DFT results

[DFT (PBEsol)] LaYAl2 (space group I4/mmm): DOS within ~0.4 eV of EF = 0.443 states/eV per atom
[hybrid DFT (HSE06)] Pt3Ag (space group I4/mmm), Zn substituting for Ag, 1 in 8: substitutional energy = -1.8 eV